Task: estimate the LAK on r2SCAN geometries result for an O atom (bonded to 1 In and 2 Ga; 3.63 Å from the defect) at an O vacancy holding one H (charge -1; as H on metal; the missing O was bonded to 2 Ga and 1 Zn; nearest metals Zn at 1.4 Å, Ga at 1.4 Å, Ga at 2.0 Å, Zn at 3.4 Å and Zn at 3.7 Å) in amorphous InGaZnO₄ cooled from the melt at 3 K/ps (remark: such values missed their lab check; a learned potential made the glass; it may ionize in a larger cell; metals trap two of the electrons, and in HSE06 such forms are almost never as stable as charge +1).
Answer: quadrupole coupling C_Q of ¹⁷O 4.97 MHz

Q: What does r2SCAN-D4//ωB97X-D3(BJ) give for gas-phase Sc(SiH₃)Cl₂ fragmenting into Sc(SiH₃)Cl and atomic chlorine (remark: not checked against measurements)?
A: The bond dissociation energy at 0 K is 5.36 eV.